r2SCAN predicts that Sn₁₆Zn₁₅CuSb₃₂ (space group P-4) (remark: metallic, and in good metals electrons carry most of the heat) has a mean sound velocity (Debye average) of 2.29 km s⁻¹, a maximum sound velocity over all directions of 3.99 km s⁻¹, a minimum acoustic velocity v_min over all propagation directions of 1.67 km s⁻¹, a polycrystalline acoustic impedance of 21.3 MRayl and an amorphous limit of the lattice thermal conductivity at room temperature from the Cahill model of 0.43 W m⁻¹ K⁻¹.
r2SCAN predicts that Zn₅K₂As₄ (space group Cmcm) has a magnetization M of 0.00 μB per atom.
r2SCAN predicts that Fe5Al2Si (space group I4/mmm) (remark: the magnetic order is undecided) has a largest local moment of 2.72 μB, a magnetization of 0.00 T, a Fermi-level spin polarization magnitude of 0.00 % and a min(E_non-FM) − E_FM of -19 meV per magnetic atom.
r2SCAN gives Fe₇Mn₆ (space group R-3m) a largest local moment of 3.82 μB, a magnetization of 0.00 T and a Fermi-level spin polarization magnitude of 0.00 %.
r2SCAN predicts that YGe₂ (space group Cmmm) has a density of 6.03 g/cm^3, an energy relative to competing phases of 44 meV per atom, an E_coh of 4.60 eV/atom and a density of states at the Fermi energy of 0.39 per eV per atom.
r2SCAN predicts that the (112) face of CuSc₂Sb₄ (space group P-4m2) has a specific surface energy of 0.68 J/m².
r2SCAN+rVV10 predicts that ScBiS₂ (space group C2/c) has a compression modulus of 68 GPa.
r2SCAN predicts that GaZr₂Si (space group Amm2) has an atomic volume of 18.4 Å3/atom.